Calculated properties

PBEsol run on Hf2N2O (C2/m) finished: unit-cell edge length a = 13.55 Å, lattice parameter b = 3.240 Å, lattice constant c = 8.126 Å
PBE run on rhombohedral zinc platinum arsenide ZnPtAs2 (11-20) (No. 160), 4.0 Å film (remark: doubtful: it includes the strain energy of another functional's geometry) finished: surface energy per unit area = 0.30 J m⁻²
PBEsol run on tetragonal yttrium scandium indium nitride YScInN3 (No. 107), Si_N (next to 4 In, 1 Sc and 1 Y), 1 in 15 finished: net spin magnetisation per cell = 1 μB, largest local magnetic moment (spin contribution) = 0.235 μB
PBE run on Pt4S2Se5Te (Cm) (remark: doubtful: it includes the strain energy of another functional's geometry) finished: E_f = -0.33 eV per atom
GFN1-xTB (tight binding) run on Zr2SeS3, sheet (remark: doubtful) finished: harmonic mean of the directional hole effective masses = 0.582 m₀
PET-OMat-S (machine-learned potential) run on orthorhombic Fe-Co-Ni compound Fe3Co2Ni (No. 65) finished: G_Hill = 56.48 GPa, modulus of elasticity (Hill average) = 152.7 GPa
SCAN run on orthorhombic W2S3Se (No. 25) finished: calculated maximum gap around the Fermi energy = 0.997 eV, calculated E_gap (HOMO-LUMO) = 0.997 eV
PBEsol run on orthorhombic tantalum tungsten molybdenum phosphide TaWMoP3 (010) (No. 38), 6.5 Å film finished: density of states within about 0.2 eV of the Fermi energy = 0.739 states/eV per atom
PBEsol run on TiAl2, (010) film, about 12 Å thick, with Ir for the outermost Al finished: E_vac − E_F = 4.18 eV
SCAN run on orthorhombic Si3GeO8 (No. 65), Ge_Si^0 (site 1 of 2), 24-atom cell, from the pure elements (remark: doubtful: it includes the strain energy of another functional's geometry) finished: E_form = 3.29 eV
LDA run on rhombohedral sodium tin arsenide NaSn2As2 (No. 166), Pb_As, 1 in 14 finished: density of states within about 0.4 eV of the Fermi energy = 0.275 states/eV per atom
PBE run on ZnSn3O4, sheet (remark: doubtful) finished: conduction band minimum below the vacuum level = 2.74 eV
r2SCAN run on orthorhombic magnesium cadmium mercury telluride MgCdHgTe3 (010) (No. 44), 9.2 Å film finished: average nearest-neighbour interatomic distance = 2.775 Å, distance between the top and bottom atomic planes of the slab = 7.456 Å, min. internuclear distance = 2.739 Å
PBEsol run on tetragonal strontium lanthanum copper oxide SrLaCuO4 (No. 107), N_O (next to 1 Cu and 1 La), 5% N finished: density of states within about 0.4 eV of the Fermi energy = 0.298 states/eV per atom
PBE run on orthorhombic platinum palladium silicide PtPdSi2 (100) (No. 31), 7.1 Å film finished: density of states within about 0.4 eV of the Fermi energy = 0.401 states/eV per atom
r2SCAN run on monoclinic yttrium gallium aluminum nitride YGaAl4N6 (No. 8), Vac_N^0 (site 1 of 6), 36-atom cell, from the pure elements (remark: doubtful: it includes the strain energy of another functional's geometry) finished: E_form = 3.22 eV